Computed values

HoPt4 intermetallic in No. 74, (105) facet / r2SCAN / work function: 4.7 eV
iron aluminum boride (Fe2AlB2) in No. 65, (061) facet / r2SCAN / work function: 4.6 eV
ScHf3 intermetallic in No. 63, (041) facet / r2SCAN / work function: 3.7 eV
PrRhIn4 in Pmma, (212) surface / r2SCAN+rVV10 / work function: 4.1 eV
tetragonal Mo5Si3 in I4/mcm, (112) surface / r2SCAN / work function: 4.2 eV
Li4Ba3Bi4 intermetallic in No. 71, (011) facet / r2SCAN / work function: 3.4 eV
thorium carbide (Th2C) in No. 166, (0001) facet / r2SCAN / work function: 3.5 eV
NdRhCu intermetallic in No. 74, (001) facet / r2SCAN / work function: 3.3 eV
calcium indium nitride (Ca2InN) in No. 63, (001) facet / r2SCAN / work function: 3.3 eV
L21 TbCu2In(110) surface / r2SCAN+rVV10 / work function: 3.6 eV
L21 Rh2MnSn(331) surface / r2SCAN / work function: 4.3 eV
erbium tungsten carbide (ErWC2) in No. 62, (102) facet / r2SCAN / work function: 3.4 eV